{"formula": "Ag5Cu4", "sg": "No. 157", "xc": "r2SCAN meta-GGA", "atomic volume [Å3/atom]": 15}
{"formula": "V2Te9", "sg": "No. 15", "case": "neutral fluorine in an interstitial position, periodic cell with 44 atoms", "xc": "r2SCAN+D3(BJ)", "remark": "doubtful: the cells may be in different spin or electronic states, so their differences needn't come from the stated change", "total magnetization of the cell [μB]": 5.031, "maximum atom-resolved spin moment [μB]": 1.551}